First-principles data

Q: What does DFT-PBE give for orthorhombic Cd1 Pb1 Se2 (No. 31)?
A: The reciprocal of the direction-averaged inverse hole effective mass is 0.339 m₀.

Q: What does DFT-PBE give for β-AlGaO₃?
A: The reciprocal of the direction-averaged inverse hole effective mass is 4.275 m₀.

Q: What does DFT-PBEsol give for cubic Al4 As1 Sb3 (No. 215)?
A: The reciprocal of the direction-averaged inverse hole effective mass is 0.176 m₀, the G_H is 30.91 GPa, the E_VRH is 78.67 GPa, the highest Gamma-point phonon wavenumber of the calculated cell is 348.8 cm-1 and the energy relative to the composition-weighted average of AlAs and AlSb in their F4̄3m forms is 23.06 meV atom⁻¹.

Q: What does DFT-PBE give for rhombohedral K1 Li1 Nb1 O6 Ta1 (No. 146)?
A: The reciprocal of the direction-averaged inverse hole effective mass is 1.758 m₀.

Task: estimate the DFT (LDA) result for a two-dimensional crystal of monoclinic S3 Se5 Sn4 (No. 8) (layer count 1).
Answer: reciprocal of the direction-averaged inverse hole effective mass 0.397 m₀

Q: What does DFT-r2SCAN give for InGaAl2O6 (P1) (remark: doubtful)?
A: The reciprocal of the direction-averaged inverse hole effective mass is 4.889 m₀.

Task: estimate the LAK result for triclinic O6 Si1 Sn1 Ti1 (No. 1) (remark: doubtful).
Answer: reciprocal of the direction-averaged inverse hole effective mass 3.949 m₀

Task: estimate the LAK result for triclinic Ge1 Mg4 N8 Si1 Sn2 (No. 1) (remark: doubtful).
Answer: reciprocal of the direction-averaged inverse hole effective mass 0.679 m₀

Q: What does PBE+D3(BJ) give for monoclinic Pt1 S2 Se2 Sn1 (No. 12) (remark: doubtful: the gap is so narrow that the bands may be inverted)?
A: The reciprocal of the direction-averaged inverse hole effective mass is 0.361 m₀.

Q: What does DFT-PBEsol give for tetragonal Ca1 Hf2 O12 Sn2 Sr3 (No. 81) (remark: doubtful)?
A: The reciprocal of the direction-averaged inverse hole effective mass is 2.622 m₀.

Task: estimate the DFT-PBEsol result for magnesiochromite (magnesium chromite) (remark: not the ground state).
Answer: reciprocal of the direction-averaged inverse hole effective mass 3.068 m₀ and max. atomic spin moment m_s 2.835 μB
Experimentally, it has an ordered moment of 2.63 μB (for Cr, 4.2 K).

Q: What does rev-vdW-DF2 give for a sheet of GaSe (C2/m) (1 layer)?
A: The reciprocal of the direction-averaged inverse hole effective mass is 0.933 m₀.

Task: estimate the PBE+D3(BJ) result for monoclinic Al1 In1 S3 (No. 8).
Answer: reciprocal of the direction-averaged inverse hole effective mass 0.819 m₀

Task: estimate the rev-vdW-DF2 result for orthorhombic Ag1 Bi1 Cl2 O1 (No. 63) (remark: doubtful: differences from other cells or methods may come from unequal k-meshes, smearings or other settings).
Answer: reciprocal of the direction-averaged inverse hole effective mass 1.802 m₀

Q: What does revPBE+D3 give for rhombohedral Ag1 Au1 Li7 N3 (No. 160)?
A: The reciprocal of the direction-averaged inverse hole effective mass is 1.522 m₀.

Task: estimate the PBEsol+D3(BJ) result for In2TeSe (R3m) (remark: doubtful: the gap is so narrow that the bands may be inverted).
Answer: reciprocal of the direction-averaged inverse hole effective mass 0.145 m₀

Q: What does DFT-r2SCAN give for monoclinic H4 K2 Na2 S1 Se3 (No. 8)?
A: The reciprocal of the direction-averaged inverse hole effective mass is 0.903 m₀ and the energy relative to the composition-weighted average of KNaH₂S₂ and KNaH₂Se₂ in their Pm forms is 1.689 meV atom⁻¹.

Q: What does PBE+D3(BJ) give for a sheet of PbTiCl6 (R3) (2 layers)?
A: The reciprocal of the direction-averaged inverse hole effective mass is 1.802 m₀.

Q: What does revPBE+D3(BJ) give for β-plumbous oxide (No. 57)?
A: The reciprocal of the direction-averaged inverse hole effective mass is 1.861 m₀.

Task: estimate the optB88-vdW result for Ga2TeSe (P3m1) (remark: doubtful: the gap is so narrow that the bands may be inverted).
Answer: reciprocal of the direction-averaged inverse hole effective mass 0.164 m₀

Q: What does DFT-r2SCAN give for Mg8S3O5 (C2) (remark: doubtful)?
A: The reciprocal of the direction-averaged inverse hole effective mass is 1.016 m₀.

Q: What does DFT-PBEsol give for cubic Cd2 F3 H1 (No. 224)?
A: The reciprocal of the direction-averaged inverse hole effective mass is 0.821 m₀.

Task: estimate the DFT (LDA) result for Sc3AlInN5 (P2/m).
Answer: reciprocal of the direction-averaged inverse hole effective mass 0.460 m₀

Task: estimate the DFT-PBE result for hexagonal Ca1 Mg2 O12 S3 (No. 176).
Answer: reciprocal of the direction-averaged inverse hole effective mass 5.397 m₀